{"formula": "Sr₂AgCu₃P₄", "sg": "P4̄m2, #115", "case": "neutral vacancy on the P sublattice (site 2 of 3), 30-atom host supercell, chemical potentials taken from the elemental phases", "xc": "r2SCAN", "formation energy [eV]": 0.1}